Calculated properties

formula & symmetry & case & theory & remark & result \\
\hline
tetragonal Ca$_6$ZnGa & I4/mmm, #139 & - & SOGGA & - & mean density of states in a window of roughly ±0.4 eV centred on E$_F$ 0.853 states/eV per atom \\
PbFCl-type GdOCl(100) & - & 5.8 Å film & HSE06 & - & electron affinity χ 1.51 eV \\
trigonal Mg$_6$Ir$_2$Ag & P-3m1, #164 & - & PBEsol & without LO-TO splitting & highest optical phonon frequency at Γ 333 cm-1 \\
CoBr2 & P-3m1 & sheet, 1 layer & LDA+U & - & IP 6.75 eV \\
trigonal HgBiAs(11-20) & P3m1, #156 & 10.2 Å film & HSE06 & doubtful: this k-mesh is coarse for a metal & electron affinity χ 3.75 eV \\
orthorhombic ordered Ba$_{1.5}$Sr$_{0.5}$SnO$_4$ & Amm2, #38 & - & HSE06 & - & mass per unit volume 6.422 g/cm^3; average nearest-neighbor distance 2.209 Å; lattice parameter a 5.842 Å; unit-cell edge length b 5.842 Å; length of lattice vector c 13.11 Å; average distance from Ba to its 9 nearest neighbors 2.849 Å \\
monoclinic Zr$_5$NbC$_6$(010) & C2/m, #12 & 14.7 Å film & PBEsol & - & mean density of states in a window of roughly ±0.2 eV centred on E$_F$ 0.297 states/eV per atom \\
tetragonal ordered Mg$_{0.25}$Cd$_{0.25}$Hg$_{0.5}$S & I-42m, #121 & - & PBEsol & - & harmonic average of the effective mass of holes over crystal directions 0.244 m0; modulus of rigidity (Hill average) 16.49 GPa; E$_{Hill}$ 45.30 GPa; C$_{11}$ 72.80 GPa; C$_{12}$ 54.66 GPa; C$_{13}$ 53.43 GPa \\